1. pseudomorphic rhenium on rhodium (111): r²SCAN+rVV10 biaxial misfit strain relative to the film's own hcp (0001) plane (tensile positive) -2.6 %
2. SiIN(C(CH3)(NCH(CH3)2))(CH(CH3)2) adsorbed on a NiSi2(111) slab terminated by Si atoms: optB88-vdW//rev-vdW-DF2 (remark: the same calculation in rev-vdW-DF2 missed its lab check) E_form relative to CH4, NH3, SiH4, HI and H2 gases 4.17 eV
3. magnesium-doped ZnO, hexagonal BN-like polymorph with planarity enforced, 8.33% cation-site doping, σ = 0, single SQS configuration, Zn44Mg4O48: HSE06 on r²SCAN+rVV10 geometries (remark: not checked against measurements) valence band top measured from that of the wurtzite phase, using anion alignment -0.01 eV, LUMO level relative to the wurtzite phase's LUMO, aligned at the anions 0.06 eV
4. reaction TaCl5(g) + 3/2 Si3H8(g) → TaSi2(s) + 5/2 SiCl2(g) + 6 H2(g): CCSD(T) with measured sublimation enthalpies and rev-vdW-DF2's formation energy of the solid ΔH_rxn(298 K) 1.02 eV
5. gas-phase reaction Sc(vinyl)Cl2 → ScCl2 + vinyl: ωB97M-V//PBE0-D3(BJ) (remark: not checked against measurements) bond dissociation enthalpy (BDE) at 298 K 335.8 kJ mol⁻¹, reaction Gibbs free energy at 298 K and 1 bar 287 kJ mol⁻¹, reaction Gibbs free energy at 500 K and 1 bar 253 kJ mol⁻¹, reaction Gibbs free energy at 700 K and 1 bar 219 kJ mol⁻¹
6. alpha-GaN, Fe replacing Ga, lowest-energy configuration for each charge state: HSE (remark: not checked against measurements) (0/-1) level relative to the valence band maximum 2.74 eV, pressure coefficient of the energy separation from the VBM up to the (0/-1) level 13 meV/GPa, shift per unit pressure of the (0/-1) trap depth measured from the conduction band edge, EC − ET 25 meV/GPa; vs experiment: GaN (P63mc): defect level below the conduction band 0.5 eV (for Fe, acceptor-like trap, approximate)
7. gas-phase protolysis Ru(C2H5)Cp(CO)2 + N2H4 → Ru(NH2NH)(C2H5)(CO)2 + CpH: PW6B95-D3(BJ)//ωB97X-D3(BJ) (remark: the same calculation in ωB97M-V missed its lab check on transition metals' reaction enthalpies) ΔrH(298 K) 136.6 kJ mol⁻¹
8. pre-reaction complex of the gas-phase reaction HfI4 + Si(OSiH3)3 → HfI3 + SiI(OSiH3)3, doublet; second reactant: a molecular model of an E′ centre, which is a threefold Si with an unpaired electron; surface modeled: silica: ωB97X-D3(BJ) distance between the Hf and I atoms whose bond is broken in the reaction 2.66 Å, MBO of the Hf–I bond that breaks in the reaction 1.17, Si–I distance (bond formed in the reaction) 3.45 Å, MBO(Si–I) for the bond formed during the reaction 0.06
9. lattice diffusion of P in fcc Cu: r²SCAN (remark: this method missed its lab check) Qd, including any defect formation 1.50 eV
10. dried amorphous SiO2, with strained, exposed Si and 1.4 free OH per nm², C atom (in C3H5O2; bonded to 2 O and C) of reacted EtCOOH (split into C3H5O2 (on Si) and H (on O)), coverage 0.69 per nm²: r²SCAN ΔSCF on r²SCAN+rVV10 geometries (remark: its lab check passed, but had no case like this; one small patch, and a learned potential made the glass; the surface is metastable, as it has a lower form; other products may be lower; less sure, as electrons probably drifted into a level that the hole pulls down) EB(C 1s) (adsorbate-free surface E_vac = 0, calibrated to one experimental line) 294.96 eV
11. gaseous CH3OSiH2SiH3: ωB97X-D3(BJ) μ_tot 1.21 D
12. Mg/Hf co-doped rocksalt GaN with 12.5% Mg and 12.5% Hf on the cation sites, σ = 0, single SQS configuration, Ga36Mg6Hf6N48: DFT-LDA (remark: the same calculation in r2SCAN+rVV10 missed its lab check) energy above the wurtzite phase 471.8 meV per formula unit